Simulation summary

* In₂O₃ (amorphous), O atom (bonded to 3 In; 2.54 Å from the defect) at an O vacancy holding one H (charge -1; as H on metal; the missing O was bonded to 4 In; nearest metals In at 1.9 Å, In at 2.2 Å, In at 2.4 Å, In at 2.4 Å and In at 3.4 Å): DFT (r2SCAN) (remark: such values missed their lab check; a learned potential made the glass; it may ionize in a larger cell; metals trap two of the electrons, and in HSE06 such forms are almost never as stable as charge +1; includes a lasting rearrangement of the glass) ¹⁷O NMR quadrupolar coupling parameter C_Q 5.23 MHz, EFG asymmetry parameter η 0.41
* orthorhombic ZrSi₂ (Cmcm), vacancy-mediated migration of lithium, Si-site substitution with a V_Si partner, c < a < b setting: RPBE on r²SCAN geometries (remark: the same calculation in r2SCAN missed its lab check) Ea for diffusion at constant cv 1.27 eV
* bare (0001)-oriented ruthenium surface, ordered monolayer of the phosphonic acid C6H2F5O3P (R-PO(OH)2 → RPO3H* + ½ H2, R = pentafluorophenyl): r²SCAN+rVV10 on rev-vdW-DF2 geometries (remark: not checked against measurements; a small difference, which magnifies errors) ΔE per added molecule (2.65 → 3.17 molecules/nm², ΔE < 0 favorable) -3.9 eV, ΔE per added molecule (3.17 → 3.97 molecules/nm², ΔE < 0 favorable) -3.1 eV
* a-Si₃N₄ with 4.3 NH₂/nm² and 4.3 NH/nm², etch step (*N)3Si(OH) + H2O(g) → (*N)2Si(OH)2 + *NH (H2O breaking the Si-N back bond), at the silicon atom that originally has one 1.65 Å Si-O bond and 1.74, 1.75 and 1.77 Å Si-N bonds, losing the 1.77 Å bond, 1.16 nm² per cell: transition-state theory on RPBE//r²SCAN+rVV10 (remark: r2SCAN+rVV10 missed its lab check on barriers; a lower path may exist; its edge-sharing tetrahedra may be unusually reactive; one patch of a glass that a learned potential made; one site of one small amorphous model; the surface is metastable, as it has a lower form) log10 of the reaction rate per free site in s⁻¹ from the gas phase at 1 Torr and 25 °C -34.8, log10 of the reaction rate per free site in s⁻¹ from the gas phase at 1 Torr and 250 °C -19.3, log10 of the reaction rate per free site in s⁻¹ from the gas phase at 1 Torr and 600 °C -10.9
* a free-standing (001) film of 4 cation layers cut from tetragonal (P42/nmc) Hf0.5Zr0.5O2, indexed on a 3.6 × 3.6 × 5.2 Å cell, Hf and Zr in alternate planes, with 2 × (O replaced by 2 F) on each face per 26 Å² cell: r²SCAN+rVV10 (remark: not checked against measurements; the film left that phase as it relaxed, and what it became depends on the search) deviation of the cation interplanar spacing d_1,2 from its bulk value (planes indexed from the surface, averaged over the two film surfaces) 4.9 %, deviation of the cation interplanar spacing d_2,3 from its bulk value (planes indexed from the surface, averaged over the two film surfaces) -6.8 %
* zinc-blende GaP, Cl_P, neutral, Cl relaxed off-center, defect concentration 1 × 10²⁰ cm⁻³: HSE06 (partly with r²SCAN force constants) + T-matrix and Boltzmann transport (remark: the same calculation in r2SCAN missed its lab check; rough, as an atom is too loosely held to be harmonic) ⟨τph-def⁻¹⟩ at 0.5 THz (IFC perturbation only) 0.23 ns⁻¹, ⟨τph-def⁻¹⟩ at 1 THz (IFC perturbation only) 7.4 ns⁻¹, ⟨τph-def⁻¹⟩ at 1.5 THz (IFC perturbation only) 200 ns⁻¹, ⟨τph-def⁻¹⟩ at 2 THz (IFC perturbation only) 140 ns⁻¹, ⟨τph-def⁻¹⟩ at 3 THz (IFC perturbation only) 76 ns⁻¹
* ZnO (P63mc), wurtzite structure, in tension along [10-11], other stresses relaxed: DFT (r2SCAN) ΔV/V0 at 15% tensile strain 2.6 %, ΔV/V0 at 17.5% tensile strain 2.7 %, ΔV/V0 at 18.8% tensile strain 2.4 %, ΔV/V0 at 20% tensile strain 2.1 %, ΔV/V0 at 20.6% tensile strain 1.7 %
* rearranged form of amorphous Al2O3 with OH, then modified (OH replaced by F: 5.4 per nm²), recoil ejection of AlF from the surface, kick along the outward normal to the group AlF as a whole with ligands that it shared with its neighbours, which has 3 Al-O and 1 F-Al bonds to the surface and whose Al lies 2.24 Å below the highest atom, 1.11 nm² cell at 0 K: DFT (r2SCAN) (remark: a learned potential made the glass) mean length of its Al-O bonds to the surface before the kick 1.78 Å, interatomic distance in the F–Al bond to the surface before momentum transfer 1.99 Å, Al–F distance inside the group before the recoil kick 1.75 Å, Σq_Bader of the group before the kick 1.59 e, q_Bader of the kicked Al (before the kick) 2.48 e, mean Bader charge on the bonded Al neighbors before the kick 2.49 e
* V_N near the Si₂N₂O/Si(001) interface, site with 3 bonded Si neighbours, 0.2 Å into Si from interface 1: hybrid DFT (HSE06) (remark: one site in one model; the defect moves or rebonds away from this site) total spin moment in charge state +1 0.00 Bohr magnetons, smallest Si-Si interatomic distance across the vacant site (charge state +1) 3.13 Å
* bare Ir(111), band of the C-O stretch of CO bonded to Co and Ir (one mode per cell) at the reacting site after the step CoCp(CO)2 → Co(C5H5)(CO)* + CO*, 1.0 nm² cell: rev-vdW-DF2 (remark: not checked against measurements; the product may have lower forms) surface-normal component of the infrared intensity per cell 62 km/mol
* diamond-cubic Ge (Fd3̄m), Crᵢ, at the measured lattice, charge +1, spin 5/2, about Td symmetry, nucleus: Ge with 4 Ge at 2.45 Å, 6.19 Å from the atom with the most spin, mean of 12 alike: hybrid DFT (HSE06) (remark: the isotropic part lacks core polarization) ⁷³Ge hyperfine principal value A1 (ordered by increasing magnitude) -0.48 MHz, ⁷³Ge hyperfine principal value A2 (ordered by magnitude) -0.48 MHz, ⁷³Ge principal hyperfine coupling constant (largest in magnitude) -0.55 MHz
* bimolecular gas-phase exchange RhF₆ + Zn(C₂H₅)₂ → Rh(C₂H₅)F₅ + Zn(C₂H₅)F: r²SCAN-D4//ωB97X-D3(BJ) (remark: not checked against measurements) transition-state enthalpy at 298 K relative to the separated reactants, quartet path, step 2 of 2 -275.7 kJ mol⁻¹
* gas-phase dissociation SiF3(iPr-amd) → SiF2(iPr-amd) + F, iPr-amd: N,N'-diisopropylacetamidinato: B2GP-PLYP-D3(BJ)//ωB97X-D3(BJ) (remark: not checked against measurements) energy required to break the bond at T = 0 K 6.88 eV
* amorphous indium-zinc oxide (2:1 In:Zn), In atom (with a share of the trapped electrons; neighbours O at 2.10, 2.12 and 2.21 Å; nearest metal In at 2.85 Å; 2.49 Å from the defect) at interstitial H (charge -1; as a hydroxyl; nearest metals Zn at 2.4 Å, In at 2.5 Å, Zn at 2.6 Å, In at 2.8 Å and In at 3.1 Å): HSE06 ΔSCF on r²SCAN geometries (remark: not checked against measurements; a learned potential made the glass; metals trap two of the electrons, and in HSE06 such forms are almost never as stable as charge +1; includes a lasting rearrangement of the glass; without the cell's charged background, about 0.2 eV higher per unit of positive charge) In 3d binding energy relative to the average for indium in the defect-free film 0.01 eV
* GaAlSb2 (P-4m2), Bi on Al's site, an ordered alloy: hybrid DFT (HSE06) (remark: spin-orbit coupling matters here, and is left out; a charge may not be stable) charge-state transition level (+2/+1) referenced to the VBM 0.17 eV, charge-state transition level (+2/+1) under the CBM 0.92 eV
* Sb-site-doped GaSb (F-43m) with 2.7×10²⁰ Ge atoms per cm³ (1.56% of that sublattice), periodic dopant array, charge state q = 0, cell fixed to the undoped r2SCAN+rVV10 lattice, no SOC: LAK on r²SCAN geometries (remark: not checked against measurements) v_doped/v_undoped (band velocity at the Fermi surface, supercell folding corrected) 0.99, fraction of spectral weight remaining in the unfolded band at the Fermi surface (FS) 99 %, germanium admixture in the band at the Fermi energy 1.4 %, projected weight of the undoped band on the atom to be replaced, at the Fermi surface 1.2 %
* an N vacancy with added H near the interface of Si3N4 on Si(001), 2.1 Å into the amorphous Si3N4 from interface 1: hybrid DFT (HSE06) (remark: one site in one model; includes a wider rearrangement of the stack; the defect moves or rebonds away from this site; not checked against measurements) binding energy of H relative to a free H atom (positive if bound), charge state 0 before and after binding 5.07 eV, binding energy of H relative to a free H atom (positive if bound), charge state -1 before and after binding 4.04 eV, energy gained on binding a free hydrogen atom when the Fermi level lies at the conduction band minimum of silicon 5.07 eV
* a 2-atom Ru cluster on α-cristobalite SiO2(101) with 4.9 Cl per nm², lowest form found, unreacted with the surface: r²SCAN+rVV10 (remark: this method missed its lab check; may include a change of the surface itself; rests on an intact structure that is metastable against reacting with the surface; the flat form may be barely stable, or a saddle; its magnetic state differs between methods) cluster binding energy per atom vs. separated adatoms on the surface (positive = bound) 0.88 eV, single-atom removal energy, referenced to an isolated adatom on the surface 1.76 eV
* the reaction CC(O)CHC(CF2)O* → CC(O)CHC(CF)O* + F* on Al/Cu-terminated η2-CuAl(001) (axes b < c < a): rev-vdW-DF2 (remark: the surface itself rearranges) carbon-fluorine distance in the activated complex (bond being broken) 1.82 Å, abs(ν_imag) at the TS, rigid slab 198 cm-1, net Bader charge of the adsorbate at the transition state -3.80 e, ΔZPE‡ (forward) -0.05 eV
* polar Pca2₁ phase of HfO₂ with 3.12 cat.% Y and 3.12 cat.% V, no applied stress, one SQS realization with cell contents Hf₃₀YVO₆₄: DFT (LDA) mean strain-clamped static permittivity, electronic plus ionic 25.6, static dielectric constant along the long a axis at fixed strain 23.4, εb at fixed strain (static) 27.4, low-frequency dielectric constant along [001], the polar axis, at constant strain 25.9
* the reaction BH3* → BH2* + H* on Rh(111) precovered with 1.3 hfac per nm², 1.57 nm² cell, hfac: hexafluoroacetylacetonate: r²SCAN+rVV10//rev-vdW-DF2 (remark: the same calculation in rev-vdW-DF2 missed its lab check on clean surfaces' barriers; any barrier to entering the layer is left out; the slab's lower magnetic state isn't used) transition-state energy referenced to the vapour-phase reactant -2.91 eV
* initially bare tetragonal SrTiO3(001), TiO2-ended, after replacing 5.0 O per nm² by 2 Br each, 1.21 nm² cell: r²SCAN+rVV10 (remark: a rebuilt layer, which a real surface needn't reach; from a provisional projection) initial mean ICOHP of the Sr–O back bonds that survive modification, for surface Sr that ends up lifted and bonded to 5 added Br -0.65 eV, mean ICOHP after surface treatment for the intact strontium–oxygen back bonds of a lifted surface Sr attached to 5 added Br -0.66 eV
* [Sc(C₂H₄NO₂)₂(H₂O)₃]⁺(aq), capped octahedral, singlet, ligand bound by 2 amine N and 2 carboxyl O; ligand, in any protonation state: glycinate: B3LYP-D4/C-PCM with no outer waters bond length r(O-H) at the H bearing the most positive charge 0.971 Å, zero-point vibrational energy (ZPVE) 563.0 kJ mol⁻¹, coordination number of Sc 7
* the reaction cyclo[CH(SiCl)CHCHCHCH]* → cyclo[CH(Si)CHCHCHCH]* + Cl* on Si-terminated HfSi(210) (axes b < c < a): harmonic transition-state theory on optB88-vdW//rev-vdW-DF2 (remark: the same calculation in rev-vdW-DF2 missed its lab check on barriers) lg(k_fwd/s⁻¹) at 200 °C 10.6, lg(k_fwd/s⁻¹) at 300 °C 11.0, lg(k_fwd/s⁻¹) at 400 °C 11.2, log10 of the backward rate constant in site⁻¹ s⁻¹ at 300 °C and unit coverages 12.0
* parallel bilayer of CdI2-type ZnBr2 sliding from AbC AbC to AbC BcA stacking, stacking sequence read from the bottom up, capital letters denote anions: optB86b-vdW (remark: not checked against measurements; sensitive to the choice of valence shells) Eb (AbC AbC) 16.93 meV/Å^2, sliding activation energy out of AbC AbC stacking 12.65 meV per unit cell, area-normalized sliding barrier from AbC AbC stacking 1.047 meV/Å^2, sliding barrier out of AbC BcA stacking 10.18 meV per unit cell, peak interlayer shear stress out of AbC AbC stacking 231 MPa
* cubic PtAl₂ (Fm3̄m), Pᵢ, most stable, P-for-Pt kick-out, P surrounded by 8 Al, host Pt relaxed off lattice sites, reservoir P2(g): DFT (r2SCAN) (remark: not checked against measurements; the lowest interstitial has a host atom off its site, which may take a high barrier to reach; in the undisturbed crystal it would dissolve less, bind to vacancies much more strongly and perhaps move faster) solution energy without ZPE correction -0.91 eV, zero-point-corrected energy of solution ΔE_sol -0.89 eV
* (100)-oriented freestanding β-Ga₂O₃ (C2/m) film 6 cation layers thick, 2×1 surface cell of 35 Å² with 1 Al on Ga sites in the outermost cation layer, unterminated, Miller indices referred to a 12.2 × 3.0 × 5.8 Å cell: one-shot HSE06 on r²SCAN+rVV10 orbitals and geometries (remark: not checked against measurements) solution energy (taking up corundum and giving off β-Ga2O3) 0.282 eV per Al
* amorphous gallium-zinc oxide (1:2 Ga:Zn), Zn atom (neighbours O at 1.91, 1.97, 2.00 and 2.13 Å; nearest metal Zn at 2.86 Å; 3.69 Å from the defect) at an O vacancy (charge +2; the missing O was bonded to 1 Ga and 3 Zn; nearest metals Zn at 2.3 Å, Zn at 2.8 Å, Zn at 3.3 Å, Zn at 3.3 Å and Zn at 3.6 Å): HSE06 ΔSCF on r²SCAN geometries (remark: not checked against measurements; a learned potential made the glass; includes a lasting rearrangement of the glass; without the cell's charged background, about 0.2 eV higher per unit of positive charge) Zn 2p binding energy relative to the average for zinc in the defect-free film -0.52 eV
* amorphous In-Ga-Zn oxide (In:Ga:Zn = 1:1:2), O atom (bonded to 2 Ga and 1 Zn; 3.32 Å from the defect) at an O vacancy (charge 0; the missing O was bonded to 2 Ga and 1 Zn; nearest metals Ga at 1.5 Å, Ga at 1.7 Å, Zn at 2.0 Å, Zn at 3.5 Å and Ga at 3.6 Å): DFT (r2SCAN) (remark: such values missed their lab check; a learned potential made the glass) ¹⁷O NMR quadrupolar coupling parameter C_Q 5.38 MHz, EFG asymmetry parameter η 0.55
* zinc-blende GaAs, nearest-neighbor N_As–V_As pair, spin state with total moment 0 μB for defect charge +3 and 1 μB for defect charge +2: hybrid DFT (HSE06) (remark: one charge is never the lowest (negative U); such values missed their lab check) PL FWHM (0 K, electron capture, initial charge +3) 0.12 eV
* reaction [Mn(CH₂N₅)(H₂O)₅]⁺ + CH₂N₅⁻ ⇌ [Mn(CH₂N₅)₂(H₂O)₄] + H₂O in water, ligand, in any protonation state: 5-aminotetrazolate: ωB97M-V/C-PCM//B3LYP-D4 with no outer waters (remark: the same calculation in ωB97M-V/SMD missed its lab check) common logarithm of the equilibrium binding constant at 25 °C 5.2
* amorphous indium-zinc oxide (1:1 In:Zn), O atom (bonded to 2 In and 2 Zn at 1.94 to 2.16 Å), pristine, quenched model 5: r²SCAN with semicore states (remark: such values missed their lab check; a learned potential made the glass) ¹⁷O NMR quadrupolar coupling parameter C_Q -2.49 MHz